Hf$_2$Si$_2$O$_5$N$_2$ (amorphous), one He atom, at one cell's bottleneck, in a ring of 2 Hf, 6 Si, 1 N and 7 O atoms, centred 1.97 Å from the nearest atom of the undisturbed glass, closest contact He to O 2.19 Å
functional: transition-state theory on r2SCAN+rVV10
remark: not checked against measurements; a learned potential made the glass; uncertain by an order of magnitude or more; a real film may be far more permeable
log_10 of the 25 °C dilute-gas permeability through that cell, expressed in mol s⁻¹ m⁻¹ Pa⁻¹: -24.1
log_10 of the 200 °C dilute-gas permeability through that cell, expressed in mol s⁻¹ m⁻¹ Pa⁻¹: -20.1
log_10 of the 400 °C dilute-gas permeability through that cell, expressed in mol s⁻¹ m⁻¹ Pa⁻¹: -18.1
log_10 of the 900 °C dilute-gas permeability through that cell, expressed in mol s⁻¹ m⁻¹ Pa⁻¹: -16.0

silicon-rich hydrogenated amorphous silicon nitride (SiN:H) with 13% H (modelled as Si52N56H16), one He atom, at one cell's bottleneck, in a ring of 9 Si and 5 N atoms, centred 1.33 Å from the nearest atom of the undisturbed glass, closest contact He to H 1.87 Å
functional: transition-state theory on r2SCAN+rVV10
remark: not checked against measurements; the glass is a bond-switching model; uncertain by an order of magnitude or more; a real film may be far more permeable
log_10 of the 25 °C dilute-gas permeability through that cell, expressed in mol s⁻¹ m⁻¹ Pa⁻¹: -30.6
log_10 of the 200 °C dilute-gas permeability through that cell, expressed in mol s⁻¹ m⁻¹ Pa⁻¹: -24.2
log_10 of the 400 °C dilute-gas permeability through that cell, expressed in mol s⁻¹ m⁻¹ Pa⁻¹: -21.0

borosilicate glass (BSG) with 4 B atoms per 15 Si atoms (Si$_{30}$B$_8$O$_{72}$ cell), one H2O molecule
functional: transition-state theory on PBE0-D3(BJ) on r2SCAN+rVV10 geometries
remark: not checked against measurements; the glass is a bond-switching model; may hold only below about 10^5 Pa; uncertain by an order of magnitude or more; a real film may be far more permeable; in some cells what the saddle joins is unconfirmed, or the barrier is only a lower bound for its path, or a lower path may be missing
dilute-gas permeability at 25 °C (log10 of the value in mol/(m s Pa), median of 5 cells): -20.9

amorphous SiO_x (x = 1.75) in a supercell of composition Si$_{40}$O$_{70}$, one NH3 molecule
functional: transition-state theory on rev-vdW-DF2 on r2SCAN+rVV10 geometries
remark: not checked against measurements; the glass is a bond-switching model; may hold only below about 10^3 Pa; uncertain by an order of magnitude or more; a real film may be far more permeable; in some cells a lower path may be missing
dilute-gas permeability at 25 °C (log10 of the value in mol/(m s Pa), median of 5 cells): -26.6

ZnSnO$_3$ (amorphous), one H2 molecule, at one supercell's bottleneck, with a closest H–Zn contact of 1.87 Å and its centre 1.38 Å from the nearest atom of the empty host
functional: transition-state theory on r2SCAN+rVV10
remark: not checked against measurements; a learned potential made the glass; bonds of the glass change; for the intact gas, which may also react with the glass; the gas reacts beyond the saddle; the energy may include a settling of the glass; uncertain by an order of magnitude or more; a real film may be far more permeable
log_10 of the 25 °C dilute-gas permeability through that cell, expressed in mol s⁻¹ m⁻¹ Pa⁻¹: -42.6
log_10 of the 200 °C dilute-gas permeability through that cell, expressed in mol s⁻¹ m⁻¹ Pa⁻¹: -31.9
log_10 of the 400 °C dilute-gas permeability through that cell, expressed in mol s⁻¹ m⁻¹ Pa⁻¹: -26.4

TiSi$_2$O$_6$ (amorphous), one CO2 molecule, at one cell's bottleneck, in a ring of 3 Ti, 3 Si and 6 O atoms, centred 2.28 Å from the nearest atom of the undisturbed glass, closest contact O to O 2.58 Å
functional: transition-state theory on r2SCAN+rVV10
remark: not checked against measurements; a learned potential made the glass; may hold only below about 10^3 Pa; for the intact gas, which may also react with the glass; uncertain by an order of magnitude or more; a real film may be far more permeable
log_10 of the 25 °C dilute-gas permeability through that cell, expressed in mol s⁻¹ m⁻¹ Pa⁻¹: -29.4

amorphous HfO2, one triplet O2 molecule, at one cell's bottleneck, in a ring of 4 Hf and 4 O atoms, centred 1.73 Å from the nearest atom of the undisturbed glass, closest contact O to O 2.17 Å
functional: transition-state theory on r2SCAN+rVV10
remark: not checked against measurements; a learned potential made the glass; bonds of the glass change; the search can miss sites where the gas takes an electron or reacts; for the intact gas, which may also react with the glass; the gas is partly an ion, which semilocal DFT favours; some of the gas's spin passes to the glass; a lower path may be missing; the top is approximate, as no saddle converged; uncertain by an order of magnitude or more; a real film may be far more permeable
log_10 of the 25 °C dilute-gas permeability through that cell, expressed in mol s⁻¹ m⁻¹ Pa⁻¹: -70.8
log_10 of the 200 °C dilute-gas permeability through that cell, expressed in mol s⁻¹ m⁻¹ Pa⁻¹: -50.6
log_10 of the 400 °C dilute-gas permeability through that cell, expressed in mol s⁻¹ m⁻¹ Pa⁻¹: -40.3

GeO$_2$ (amorphous), one H2 molecule
functional: transition-state theory on r2SCAN on r2SCAN+rVV10 geometries
remark: not checked against measurements; a learned potential made the glass; uncertain by an order of magnitude or more; a real film may be far more permeable; in some cells one of the path's saddles is unconfirmed, so the barrier may be too low, or the top is approximate, as no saddle converged
dilute-gas permeability at 25 °C (log10 of the value in mol/(m s Pa), median of 5 cells): -19.9
dilute-gas permeability at 200 °C (log10 of the value in mol/(m s Pa), median of 5 cells): -17.4
dilute-gas permeability at 400 °C (log10 of the value in mol/(m s Pa), median of 5 cells): -16.1